First-principles data

Formula  Space group  Case  Theory  Remark  Substitution energy [eV]
La2MoO6  I4_1/acd, no. 142  Pt incorporated on the Mo sublattice, 1 in 4  r2SCAN+rVV10  doubtful: it includes the strain energy of another functional's geometry  9.8
TiTaRu2  Cmmm, no. 65  Hf incorporated on the Ti sublattice (site 2 of 2), 1 in 6  PET-MAD-S 1.6 (machine-learned potential)  -  0.1
B1 GaN  -  Cl incorporated on the N sublattice, 1 in 27  SCAN+rVV10  doubtful: it includes the strain energy of another functional's geometry  3.4
MoIrSi  Pnma, no. 62  As incorporated on the Si sublattice, 1 in 8  hybrid DFT (HSE06)  doubtful: the cell isn't fully relaxed  1.2
Lu2Si2O7  C2/m, no. 12  Ir incorporated on the Lu sublattice, 1 in 6  r2SCAN+rVV10  -  9.9
La4Ti3O12  R-3  Hf substituting for Ti (site 2 of 2), 1 in 6  DFT (PBEsol)  -  -0.5
CaSeO4  Cmce  N substituting for O (site 1 of 3), 1 in 16  SevenNet-0 (machine-learned potential)  -  4.4
Hf2TiTe6  P-3m1  Se substituting for Te (site 1 of 3), 1 in 24  r2SCAN+D3(BJ)  -  -0.8
skippenite (Bi2Se2Te)  R-3m, no. 166  Ta incorporated on the Bi sublattice, 1 in 14  PET-OMAD-S (machine-learned potential)  doubtful: it includes the strain energy of another functional's geometry  0.1
RbZn2BO3Br2  R32, no. 155  Cl incorporated on the Br sublattice, 1 in 8  MACE-MPA-0 (machine-learned potential)  -  -0.4
Y3Pd2Zn  P4/mmm, no. 123  Co incorporated on the Pd sublattice, 1 in 8  AM05  doubtful: it includes the strain energy of another functional's geometry  1.6
MgO2  Pa-3  Ca substituting for Mg, 1 in 16  rev-vdW-DF2  doubtful: it includes the strain energy of another functional's geometry  -0.3
Sc4Al3N7  C2/m, no. 12  Ge incorporated on the Al sublattice (site 1 of 2), 1 in 9  SevenNet-0 (machine-learned potential)  -  2.5
ordered Rb0.5K1.5CuAs  Pm, no. 6  Ag incorporated on the Cu sublattice, 1 in 8  PET-OMat-S (machine-learned potential)  -  -0.2
ordered Sn0.125Ge0.125Si0.75  Pmm2, no. 25  In incorporated on the Ge sublattice, 1 in 4  hybrid DFT (HSE06)  doubtful  1.2
Y3AlN  Pm-3m  Si substituting for Al, 1 in 8  optB88-vdW  doubtful: it includes the strain energy of another functional's geometry  0.0
Zn3S2Se  P2_1, no. 4  Al incorporated on the Zn sublattice (site 2 of 3), 1 in 12  r2SCAN+rVV10  -  1.4
TiPdTe4  P-3m1  Sn substituting for Ti, 1 in 4  rVV10  -  1.4
BaLa5Sb6  C2/m, no. 12  K incorporated on the La sublattice (site 3 of 3), 1 in 15  SG4  doubtful: it includes the strain energy of another functional's geometry  3.6
RuIrCuAl  P4mm, no. 99  Pd incorporated on the Cu sublattice, 1 in 8  DFT (r2SCAN)  -  -0.4
Ti10Sn7  P-31m  Zr substituting for Ti (14-fold site), 1 in 20  DFT (r2SCAN)  -  -0.1
Sc3Zn4Si2  P31m, no. 157  In incorporated on the Si sublattice, 1 in 6  rev-vdW-DF2  doubtful: it includes the strain energy of another functional's geometry  1.1
anti-ThCr2Si2-type La2BiO2  -  Ca incorporated on the La sublattice, 1 in 10  hybrid DFT (HSE06)  -  1.5
CdSiP2  I-42d, no. 122  Te incorporated on the P sublattice, 1 in 16  MACE-MPA-0 (machine-learned potential)  -  0.6
ordered Bi2S0.5Te2.5  P1, no. 1  Se incorporated on the Te sublattice (site 5 of 5), 1 in 15  r2SCAN+D3(BJ)-ATM  -  -0.2
ordered In0.75Ga0.25P0.75As0.25  Amm2, no. 38  Hg incorporated on the Ga sublattice, 1 in 4  DFT (PBEsol)  -  1.4
V2Mn3CoSi2  R3m, no. 160  Pt incorporated on the Co sublattice, 1 in 4  DFT-LDA  doubtful: it includes the strain energy of another functional's geometry  0.6
CaMg14Hf  P-6m2, no. 187  Sn incorporated on the Mg sublattice (next to 2 Ca and 10 Mg), 1 in 28  DFT (PBEsol)  -  -1.0
HfNb2P  Cmcm, no. 63  Zr incorporated on the Hf sublattice, 1 in 6  MACE-MPA-0 (machine-learned potential)  -  0.0
RbTe  Pbam, no. 55  Ba incorporated on the Rb sublattice, 1 in 16  SCAN+rVV10  doubtful: it includes the strain energy of another functional's geometry  -0.7
Sr2Pd4Zn3Al  P-4m2, no. 115  Tl incorporated on the Al sublattice, 1 in 4  DFT (PBEsol)  -  0.9
MgZn3S4  P-43m  Bi substituting for S, 1 in 16  DFT (r2SCAN)  -  4.1